With HSE06, we obtain for Br_Se in 2H-WSe2 a minimum Br–W interatomic distance in charge state 0 of 2.60 Å and a displacement of Br from the lattice site in charge state 0 of 0.12 Å.